Computed values

According to HSE06, a Se dopant on an O site (Se_O) in monoclinic hafnia (space group P21/c) (O site, CN = 3 (Hf), d_avg = 2.08 Å, M = 1 μB (q = +1), 0 μB (q = 0)) (remark: it has rearranged away from the named sites; one charge is never the lowest (negative U); the host also self-traps holes; such energies were too low in their lab check) has a vertical photoluminescence energy for hole capture at charge 0 of 0.97 eV and an E_abs for hole photoemission to the valence band from q = +1 (vertical) of 3.23 eV.